PBE predicts that ScVGe4 (space group F222) has a lattice parameter a of 5.097 Å, a unit-cell parameter b of 8.728 Å, a c of 8.929 Å, a ρ_calc of 6.462 g/cc, a ⟨d_NN⟩ of 2.670 Å and a minimum distance from V to its nearest neighbors of 2.675 Å.